Simulation summary

PtTe [#63] | r2SCAN | absorptive part of the interband relative permittivity at 3 eV: 10 | absorptive part of the interband relative permittivity at 5 eV: 9.4
Dy2Ni12P7 [#174] | r2SCAN | absorptive part of the interband relative permittivity at 0.5 eV: 92 | absorptive part of the interband relative permittivity at 0.75 eV: 48 | absorptive part of the interband relative permittivity at 1 eV: 41 | absorptive part of the interband relative permittivity at 1.25 eV: 29 | absorptive part of the interband relative permittivity at 1.5 eV: 20 | absorptive part of the interband relative permittivity at 2 eV: 14
V4Pt2CN [P-3m1] | r2SCAN | absorptive part of the interband relative permittivity at 0.5 eV: 82 | absorptive part of the interband relative permittivity at 0.75 eV: 51 | absorptive part of the interband relative permittivity at 1 eV: 45 | absorptive part of the interband relative permittivity at 1.25 eV: 37 | absorptive part of the interband relative permittivity at 1.5 eV: 35 | absorptive part of the interband relative permittivity at 2 eV: 38
As2SeSiY4 [#119] | r2SCAN | absorptive part of the interband relative permittivity at 0.5 eV: 23 | absorptive part of the interband relative permittivity at 0.75 eV: 19 | absorptive part of the interband relative permittivity at 1 eV: 12 | absorptive part of the interband relative permittivity at 1.25 eV: 11 | absorptive part of the interband relative permittivity at 1.5 eV: 10 | absorptive part of the interband relative permittivity at 2 eV: 9.3
Ge12InNi4Yb7 [#83] | r2SCAN | absorptive part of the interband relative permittivity at 0.5 eV: 56 | absorptive part of the interband relative permittivity at 0.75 eV: 37 | absorptive part of the interband relative permittivity at 1 eV: 25 | absorptive part of the interband relative permittivity at 1.25 eV: 26 | absorptive part of the interband relative permittivity at 1.5 eV: 23 | absorptive part of the interband relative permittivity at 2 eV: 21
InMgY2 [#123] | r2SCAN | absorptive part of the interband relative permittivity at 0.5 eV: 3.9 | absorptive part of the interband relative permittivity at 0.75 eV: 7.1 | absorptive part of the interband relative permittivity at 1 eV: 19 | absorptive part of the interband relative permittivity at 1.25 eV: 31 | absorptive part of the interband relative permittivity at 1.5 eV: 30 | absorptive part of the interband relative permittivity at 2 eV: 21
Sr3YPt8 [R3m] | r2SCAN | absorptive part of the interband relative permittivity at 0.5 eV: 34 | absorptive part of the interband relative permittivity at 0.75 eV: 26 | absorptive part of the interband relative permittivity at 1 eV: 26 | absorptive part of the interband relative permittivity at 1.25 eV: 25 | absorptive part of the interband relative permittivity at 1.5 eV: 33 | absorptive part of the interband relative permittivity at 2 eV: 21
NiRhSb2Sr [#129] | r2SCAN | absorptive part of the interband relative permittivity at 3 eV: 6.0 | absorptive part of the interband relative permittivity at 5 eV: 7.9
N6Sc3TaZr2 [#12] | r2SCAN | absorptive part of the interband relative permittivity at 3 eV: 1.8 | absorptive part of the interband relative permittivity at 5 eV: 5.1
Ga12MgZn7 [#148] | r2SCAN | absorptive part of the interband relative permittivity at 0.5 eV: 233 | absorptive part of the interband relative permittivity at 0.75 eV: 146 | absorptive part of the interband relative permittivity at 1 eV: 100 | absorptive part of the interband relative permittivity at 1.25 eV: 71 | absorptive part of the interband relative permittivity at 1.5 eV: 53 | absorptive part of the interband relative permittivity at 2 eV: 27
Ca3Cu7Si4 [C2/m] | r2SCAN | absorptive part of the interband relative permittivity at 0.5 eV: 50 | absorptive part of the interband relative permittivity at 0.75 eV: 24 | absorptive part of the interband relative permittivity at 1 eV: 21 | absorptive part of the interband relative permittivity at 1.25 eV: 20 | absorptive part of the interband relative permittivity at 1.5 eV: 18 | absorptive part of the interband relative permittivity at 2 eV: 18
Ga6Mg4Pd7 [#229] | r2SCAN | absorptive part of the interband relative permittivity at 3 eV: 9.3 | absorptive part of the interband relative permittivity at 5 eV: 5.4
CuIrRhS4 [#74] | r2SCAN | absorptive part of the interband relative permittivity at 0.5 eV: 27 | absorptive part of the interband relative permittivity at 0.75 eV: 13 | absorptive part of the interband relative permittivity at 1 eV: 3.6 | absorptive part of the interband relative permittivity at 1.25 eV: 3.6 | absorptive part of the interband relative permittivity at 1.5 eV: 5.6 | absorptive part of the interband relative permittivity at 2 eV: 7.0
B2Br15Tb10 [#2] | r²SCAN+rVV10 | absorptive part of the interband relative permittivity at 0.5 eV: 6.5 | absorptive part of the interband relative permittivity at 0.75 eV: 12 | absorptive part of the interband relative permittivity at 1 eV: 4.3 | absorptive part of the interband relative permittivity at 1.25 eV: 4.6 | absorptive part of the interband relative permittivity at 1.5 eV: 3.5 | absorptive part of the interband relative permittivity at 2 eV: 4.2
FrKSb3 [#69] | r²SCAN+rVV10 | absorptive part of the interband relative permittivity at 0.5 eV: 6.1 | absorptive part of the interband relative permittivity at 0.75 eV: 4.3 | absorptive part of the interband relative permittivity at 1 eV: 8.2 | absorptive part of the interband relative permittivity at 1.25 eV: 9.3 | absorptive part of the interband relative permittivity at 1.5 eV: 2.9 | absorptive part of the interband relative permittivity at 2 eV: 3.6
NbPtRh2 [#123] | r2SCAN | absorptive part of the interband relative permittivity at 0.5 eV: 18 | absorptive part of the interband relative permittivity at 0.75 eV: 40 | absorptive part of the interband relative permittivity at 1 eV: 38 | absorptive part of the interband relative permittivity at 1.25 eV: 34 | absorptive part of the interband relative permittivity at 1.5 eV: 38 | absorptive part of the interband relative permittivity at 2 eV: 41
rutile MoO2 [#136] | r²SCAN+U | absorptive part of the interband relative permittivity at 0.5 eV: 13 | absorptive part of the interband relative permittivity at 0.75 eV: 14 | absorptive part of the interband relative permittivity at 1 eV: 6.7 | absorptive part of the interband relative permittivity at 1.25 eV: 5.0 | absorptive part of the interband relative permittivity at 1.5 eV: 6.9 | absorptive part of the interband relative permittivity at 2 eV: 3.1
As3Sc2Y [#164] | r2SCAN | absorptive part of the interband relative permittivity at 3 eV: 11 | absorptive part of the interband relative permittivity at 5 eV: 8.4
BaMo6Te6 [P-6] | r²SCAN+rVV10 | absorptive part of the interband relative permittivity at 3 eV: 15 | absorptive part of the interband relative permittivity at 5 eV: 11
Ca2YAl9 [R-3m] | r2SCAN | absorptive part of the interband relative permittivity at 0.5 eV: 100 | absorptive part of the interband relative permittivity at 0.75 eV: 78 | absorptive part of the interband relative permittivity at 1 eV: 65 | absorptive part of the interband relative permittivity at 1.25 eV: 46 | absorptive part of the interband relative permittivity at 1.5 eV: 41 | absorptive part of the interband relative permittivity at 2 eV: 27
AlBaGe [#187] | r2SCAN | absorptive part of the interband relative permittivity at 3 eV: 13 | absorptive part of the interband relative permittivity at 5 eV: 7.9
Cu3Si [#225] | r2SCAN | absorptive part of the interband relative permittivity at 0.5 eV: 12 | absorptive part of the interband relative permittivity at 0.75 eV: 2.9 | absorptive part of the interband relative permittivity at 1 eV: 1.4 | absorptive part of the interband relative permittivity at 1.25 eV: 0.92 | absorptive part of the interband relative permittivity at 1.5 eV: 0.67 | absorptive part of the interband relative permittivity at 2 eV: 12
BaCa2MgPd [#123] | r2SCAN | absorptive part of the interband relative permittivity at 3 eV: 4.7 | absorptive part of the interband relative permittivity at 5 eV: 3.1
NiAu2Sn2 [I41/amd] | r2SCAN | absorptive part of the interband relative permittivity at 3 eV: 13 | absorptive part of the interband relative permittivity at 5 eV: 5.8